DFT results

When Mo2AlC in R3m, #160 is calculated with r2SCAN meta-GGA, the 400–700 nm absorption cross section per volume of a sphere in water in the small-particle limit is 14 μm²/μm³ and the 700–1350 nm absorption cross section per volume of a sphere in water in the small-particle limit is 4.4 μm²/μm³.
We ran r2SCAN meta-GGA on La5Zn2Si in I4/mcm, #140 and found that its average volume per atom is 28.5 Å³ per atom.